Computed values

## Ce2SrPbO6 in R3, biaxial ε∥ = -3%, (11-20) plane
HSEsol results
calculated minimum vertical band gap: 3.616 eV